Calculated properties

Formula; Space group; Method; Result
ScZn₂Ga₃; Cmmm; r2SCAN meta-GGA; "imaginary part of the interband dielectric function at 3 eV 20; imaginary part of the interband dielectric function at 5 eV 6.5"
SrPdSnSi2; I4mm; r2SCAN meta-GGA; "occupation n_4d per Pd atom 9.3; centre of gravity of the occupied Pd 4d states with respect to the Fermi energy -4.10 eV; occupation n_5s per Sn atom 1.5; centre of gravity of the occupied Sn 5s states with respect to the Fermi energy -7.62 eV; occupation n_5p per Sn atom 2.9; centre of gravity of the occupied Sn 5p states with respect to the Fermi energy -3.31 eV"
Y₃Pd₃Ga; C2/m; r2SCAN meta-GGA; "Drude plasma energy ħΩ_p 3.08 eV; Fermi velocity vF (rms) 3.44 ×10⁵ m/s; resistivity–mean free path product (ρλ) 19.5 ×10⁻¹⁶ Ω m²; minimum plasma energy ħω_p 2.05 eV; max. plasma freq. 3.83 eV; best-axis ρλ 12.4 ×10⁻¹⁶ Ω m²"
Li4AlCr3O8; P2/m; r2SCAN+U shifted to the HSE06 gap; "n∞ 1.94; electronic contribution to the dielectric constant 3.75; refractive index at 589 nm 1.97; long-wavelength birefringence 0.125; birefringence Δn at 589 nm 0.137; Abbe's number 40"